We ran PBEsol on zinc at the gallium position (Zn_Ga) (next to 1 Ga and 3 Te) in a sheet of ordered GaTe0.5S0.5 (1/18 substitution) and found that its substitution energy is 0.46 eV.
When a neutral missing silicon atom (v_Si) in Hf2NiSi2 (space group #127) (30-site supercell, all Δμ = 0 relative to the elemental phases) is calculated with r2SCAN, the formation energy is 2.56 eV.
When Ta2VO6 (space group #8) is calculated with r2SCAN, the density is 8.113 g/cm³, the mean distance to the nearest neighbour is 1.952 Å, the lattice constant a is 9.080 Å, the lattice constant b is 6.740 Å, the lattice constant c is 7.421 Å and the β of the conventional cell is 113.5 °.
We ran HISS on a sheet of ZrS2Br2 (space group #12) (2 layers thick) and found that its ionization energy is 7.13 eV.